Ge6SiC [R3m], -1% uniaxial strain along [0001] | HISS | electronic density of states near the Fermi level (within about 0.2 eV): 0.038 states/eV per atom | strain energy per atom: 1.278 meV per atom | σ (uniaxial, tension positive): -2.165 GPa
CsMgAuS2 [Cmme, No. 67] | GGA-PBEsol (remark: doubtful) | hole effective mass mh* harmonically averaged over directions: 0.437 m0
Mg4TaNbN6 [Cm, No. 8], under 7.5 GPa | SevenNet-l3i5 (machine-learned potential) | mean atomic volume: 11.9 Å^3/atom
LiYOSe [R3m, No. 160] | LDA (remark: doubtful: the cell is unstable against strain in DFT) | single-crystal elastic constant C11: 138.5 GPa | single-crystal elastic constant C12: 72.80 GPa | single-crystal elastic constant C13: 32.93 GPa | single-crystal elastic constant C33: 50.72 GPa | single-crystal elastic constant C44: 11.17 GPa